Calculated properties

At the r²SCAN level, a-Al2O3 with a NbRu overlayer (remark: a learned potential made the glass; this method failed a lab check: effective work function on HfO₂) shows a Φm,eff of 4.09 eV. According to r²SCAN, Ir3Mo on amorphous ZrO2 (remark: a learned potential made the glass; this method failed a lab check: effective work function on HfO₂) has a Φm,eff of 4.65 eV. At the r²SCAN level, a-HfO2 with an AlLu overlayer (remark: a learned potential made the glass; this method failed a lab check: effective work function on HfO₂) shows a Φm,eff of 3.33 eV. According to r²SCAN, a-SiO2 with a Mg3Sn overlayer (remark: a learned potential made the glass) has a Φm,eff of 3.65 eV and an electrode work function (WF) after interface cleavage of 3.52 eV. According to r²SCAN, a-ZrO2 with a NiTi overlayer (remark: a learned potential made the glass; this method failed a lab check: effective work function on HfO₂) has a Φm,eff of 3.86 eV. According to r²SCAN, OsTa on amorphous HfO2 (remark: a learned potential made the glass; this method failed a lab check: effective work function on HfO₂) has a Φm,eff of 3.93 eV. According to r²SCAN, a-Al2O3 with a HfV overlayer (remark: a learned potential made the glass; this method failed a lab check: effective work function on HfO₂) has a Φm,eff of 3.62 eV. At the r²SCAN level, a-ZrO2 with an Al3Ir overlayer (remark: a learned potential made the glass; this method failed a lab check: effective work function on HfO₂) shows a Φm,eff of 3.65 eV. According to r²SCAN, BiGa on amorphous Al2O3 (remark: a learned potential made the glass; this method failed a lab check: effective work function on HfO₂) has a Φm,eff of 4.16 eV. According to r²SCAN, a-ZrO2 with an AuTi overlayer (remark: a learned potential made the glass; this method failed a lab check: effective work function on HfO₂) has a Φm,eff of 3.89 eV. At the r²SCAN level, a-ZrO2 with a Ti3Hf overlayer (remark: a learned potential made the glass; this method failed a lab check: effective work function on HfO₂) shows a Φm,eff of 3.73 eV. According to r²SCAN, a-SiO2 with a Hf3Ba overlayer (remark: a learned potential made the glass) has a Φm,eff of 2.80 eV, an electrode work function (WF) after interface cleavage of 2.17 eV and a work of separation W_sep without relaxation of 2.42 J/m². At the r²SCAN level, a-Al2O3 with an AuIr overlayer (remark: a learned potential made the glass; this method failed a lab check: effective work function on HfO₂) shows a Φm,eff of 4.97 eV. At the r²SCAN level, Hf3Lu on amorphous ZrO2 (remark: a learned potential made the glass; this method failed a lab check: effective work function on HfO₂) shows a Φm,eff of 3.64 eV. According to r²SCAN, a-Al2O3 with an AuZr overlayer (remark: a learned potential made the glass; this method failed a lab check: effective work function on HfO₂) has a Φm,eff of 3.83 eV. According to r²SCAN, a-Al2O3 with a SbTa overlayer (remark: a learned potential made the glass; this method failed a lab check: effective work function on HfO₂) has a Φm,eff of 4.70 eV.